Compound & Case & Functional & Remark & Result \\
\hline
a-InGaZnO (In:Ga:Zn = 1:1:2) & Zn atom (bonded to 4 O; 3.69 Å from the defect) at an O vacancy (charge 0; the missing O was bonded to 2 Ga and 1 Zn; nearest metals Ga at 1.5 Å, Ga at 1.8 Å, Ga at 3.2 Å, Zn at 3.3 Å and Zn at 3.4 Å) & LAK on r2SCAN geometries & such values missed their lab check; a learned potential made the glass; includes a lasting rearrangement of the glass & zinc-67 quadrupolar coupling C_Q -18.3 MHz \\
low-density amorphous InGaZnO$_4$ (5.53 g/cm³) & Zn atom (bonded to 4 O; 3.42 Å from the defect) at an O vacancy holding one H (charge +1; as H on metal; the missing O was bonded to 3 In and 1 Ga; nearest metals Ga at 1.9 Å, In at 2.3 Å, In at 2.4 Å, In at 2.5 Å and In at 3.0 Å) & HSE06 on r2SCAN geometries & such values missed their lab check; a learned potential made the glass & zinc-67 quadrupolar coupling C_Q 13.1 MHz \\
a-InGaZnO (In:Ga:Zn = 3:1:2) & Zn atom (bonded to 4 O; 3.89 Å from the defect) at an O vacancy holding one H (charge +1; as H on metal; the missing O was bonded to 2 In and 2 Zn; nearest metals Zn at 1.8 Å, In at 2.1 Å, In at 2.5 Å, Zn at 2.6 Å and In at 3.1 Å) & HSE06 on r2SCAN geometries & such values missed their lab check; a learned potential made the glass & zinc-67 quadrupolar coupling C_Q -15.4 MHz \\
a-InGaZnO (In:Ga:Zn = 1:1:4) & Zn atom (bonded to 5 O; 3.52 Å from the defect) at an O vacancy holding one H (charge -1; as H on metal; the missing O was bonded to 4 Zn; nearest metals Zn at 1.5 Å, Zn at 1.7 Å, In at 2.1 Å, Zn at 2.7 Å and Zn at 3.3 Å) & DFT-r2SCAN & such values missed their lab check; a learned potential made the glass; it may ionize in a larger cell; metals trap two of the electrons, and in HSE06 such forms are almost never as stable as charge +1 & zinc-67 quadrupolar coupling C_Q -8.9 MHz; asymmetry parameter η of the electric field gradient tensor 0.63 \\
a-InZnO (In:Zn = 1:3) & Zn atom (bonded to 4 O; 3.18 Å from the defect) at interstitial H (charge -1; as a hydroxyl; nearest metals Zn at 2.2 Å, Zn at 2.4 Å, Zn at 2.4 Å, Zn at 2.4 Å and Zn at 2.4 Å) & LAK on r2SCAN geometries & such values missed their lab check; a learned potential made the glass; it may ionize in a larger cell; metals trap two of the electrons, and in HSE06 such forms are almost never as stable as charge +1 & zinc-67 quadrupolar coupling C_Q 11.1 MHz \\
a-GaZnO (Ga:Zn = 1:1) & Zn atom (bonded to 4 O at 1.92 to 2.05 Å) (the higher in coupling of 2 such), melt-quench model no. 1, without defects & HSE06 on r2SCAN geometries & such values missed their lab check; a learned potential made the glass & zinc-67 quadrupolar coupling C_Q 15.0 MHz \\
a-InGaZnO (In:Ga:Zn = 2:1:1) & Zn atom (bonded to 4 O at 1.91 to 2.02 Å), melt-quench model no. 2, without defects & HSE06 on r2SCAN geometries & such values missed their lab check; a learned potential made the glass & zinc-67 quadrupolar coupling C_Q -19.8 MHz \\
amorphous In-Ga-Zn oxide (In:Ga:Zn = 4:2:3) & Zn atom (bonded to 4 O; to 5 O without the defect; 2.40 Å from the defect) at an O vacancy (charge 0; the missing O was bonded to 3 In and 1 Zn; nearest metals In at 1.7 Å, In at 2.1 Å, Zn at 2.4 Å, In at 2.7 Å and Zn at 3.1 Å) & DFT-r2SCAN & such values missed their lab check; a learned potential made the glass; it may ionize in a larger cell & zinc-67 quadrupolar coupling C_Q 37.5 MHz; asymmetry parameter η of the electric field gradient tensor 0.55 \\
a-InGaZnO (In:Ga:Zn = 3:1:1) & Zn atom (bonded to 4 O; 3.79 Å from the defect) at an O vacancy (charge 0; the missing O was bonded to 3 In and 1 Ga; nearest metals Ga at 1.6 Å, In at 1.8 Å, In at 2.4 Å, In at 2.7 Å and In at 3.4 Å) & LAK on r2SCAN geometries & such values missed their lab check; a learned potential made the glass & zinc-67 quadrupolar coupling C_Q -31.1 MHz \\
amorphous In-Zn oxide (In:Zn = 1:1) & Zn atom (with a share of the trapped electrons; neighbours O at 1.93, 1.94 and 2.04 Å; nearest metal In at 2.82 Å; 1.92 Å from the defect) at an O vacancy (charge 0; the missing O was bonded to 3 In and 1 Zn; nearest metals Zn at 1.9 Å, In at 2.1 Å, In at 2.2 Å, In at 2.7 Å and Zn at 3.3 Å) & HSE06 on r2SCAN geometries & such values missed their lab check; a learned potential made the glass; the structure isn't a minimum in HSE06; it may ionize in a larger cell & zinc-67 quadrupolar coupling C_Q 29.9 MHz; asymmetry parameter η of the electric field gradient tensor 0.42 \\
a-GaZnO (Ga:Zn = 1:5) & Zn atom (bonded to 4 O; 3.56 Å from the defect) at an O vacancy holding two H (charge +2; as one H on metal and a hydroxyl; the missing O was bonded to 2 Ga and 1 Zn; nearest metals Ga at 1.4 Å, Zn at 1.9 Å, Ga at 2.3 Å, Zn at 3.6 Å and Zn at 3.6 Å) & HSE06 on r2SCAN geometries & such values missed their lab check; a learned potential made the glass; includes a lasting rearrangement of the glass & zinc-67 quadrupolar coupling C_Q -30.2 MHz \\
a-InGaZnO (In:Ga:Zn = 2:2:1) & Zn atom (with a share of the trapped electrons; neighbours O at 1.92, 1.96 and 2.33 Å; nearest metal In at 2.61 Å; 2.41 Å from the defect) at interstitial H (charge -1; as a hydroxyl; nearest metals Zn at 2.4 Å, In at 2.7 Å, In at 2.8 Å, Ga at 2.9 Å and In at 3.1 Å) & HSE06 on r2SCAN geometries & such values missed their lab check; a learned potential made the glass; metals trap two of the electrons, and in HSE06 such forms are almost never as stable as charge +1 & zinc-67 quadrupolar coupling C_Q 33.0 MHz; asymmetry parameter η of the electric field gradient tensor 0.34 \\
a-InGaZnO (In:Ga:Zn = 2:3:1) & Zn atom (bonded to 4 O; 2.14 Å from the defect) at an O vacancy (charge 0; the missing O was bonded to 2 In, 1 Ga and 1 Zn; nearest metals Ga at 1.6 Å, In at 1.7 Å, Zn at 2.1 Å, In at 2.5 Å and In at 3.5 Å) & HSE06 on r2SCAN geometries & such values missed their lab check; a learned potential made the glass & zinc-67 quadrupolar coupling C_Q 32.2 MHz \\
a-InGaZnO (In:Ga:Zn = 1:3:2) & Zn atom (bonded to 4 O; to 5 O without the defect; 2.32 Å from the defect) at an O vacancy holding two H (charge 0; as two H on metals; the missing O was bonded to 1 In, 1 Ga and 2 Zn; nearest metals Zn at 1.7 Å, Ga at 1.9 Å, Zn at 2.3 Å, In at 2.4 Å and Zn at 3.5 Å) & LAK on r2SCAN geometries & such values missed their lab check; a learned potential made the glass & zinc-67 quadrupolar coupling C_Q 28.1 MHz \\
a-InZnO (In:Zn = 1:2) & Zn atom (bonded to 4 O at 1.90 to 2.08 Å), melt-quench model no. 2, without defects & r2SCAN with semicore states & such values missed their lab check; a learned potential made the glass & zinc-67 quadrupolar coupling C_Q 23.5 MHz \\
a-InGaZnO (In:Ga:Zn = 5:1:3) & Zn atom (bonded to 4 O at 1.98 to 2.04 Å), melt-quench model no. 3, without defects & HSE06 on r2SCAN geometries & such values missed their lab check; a learned potential made the glass & zinc-67 quadrupolar coupling C_Q 25.1 MHz \\
a-InGaZnO (In:Ga:Zn = 5:1:6) & Zn atom (bonded to 5 O at 1.96 to 2.19 Å), melt-quench model no. 2, without defects & DFT-r2SCAN & such values missed their lab check; a learned potential made the glass & zinc-67 quadrupolar coupling C_Q -18.7 MHz; asymmetry parameter η of the electric field gradient tensor 0.23 \\
a-InZnO (In:Zn = 1:5) & Zn atom (bonded to 4 O at 1.94 to 2.12 Å), melt-quench model no. 1, without defects & DFT-r2SCAN & such values missed their lab check; a learned potential made the glass & zinc-67 quadrupolar coupling C_Q 37.8 MHz; asymmetry parameter η of the electric field gradient tensor 0.47 \\
a-InGaZnO (In:Ga:Zn = 1:3:6) & Zn atom (neighbours O at 1.86, 1.87 and 1.92 Å; nearest metal Zn at 2.96 Å; 2.77 Å from the defect) at interstitial H (charge +1; as a hydroxyl; nearest metals Zn at 2.4 Å, Ga at 2.5 Å, Zn at 2.6 Å, Zn at 2.8 Å and Zn at 2.9 Å) & LAK on r2SCAN geometries & such values missed their lab check; a learned potential made the glass & zinc-67 quadrupolar coupling C_Q 53.9 MHz; asymmetry parameter η of the electric field gradient tensor 0.27 \\
a-GaZnO (Ga:Zn = 2:1) & Zn atom (bonded to 4 O; to 5 O without the defect; 3.13 Å from the defect) at an O vacancy holding one H (charge -1; as H on metal; the missing O was bonded to 2 Ga and 2 Zn; nearest metals Ga at 1.1 Å, Ga at 1.7 Å, Zn at 2.5 Å, Ga at 3.2 Å and Zn at 3.4 Å) & DFT-r2SCAN & such values missed their lab check; a learned potential made the glass; metals trap two of the electrons, and in HSE06 such forms are almost never as stable as charge +1; includes a lasting rearrangement of the glass & zinc-67 quadrupolar coupling C_Q -12.2 MHz; asymmetry parameter η of the electric field gradient tensor 0.69 \\
amorphous Ga-Zn oxide (Ga:Zn = 1:2) & Zn atom (bonded to 4 O at 1.93 to 2.03 Å), defect-free, quenched sample 1 & LAK on r2SCAN geometries & such values missed their lab check; a learned potential made the glass & zinc-67 quadrupolar coupling C_Q -15.2 MHz \\